Task: estimate the HSE06 result for ordered KSbS0.5Te0.5Se (#1).
Answer: ΔE_mix vs. P1 K2Sb2SSe3 and P1 K2Sb2STe3 1.961 meV/atom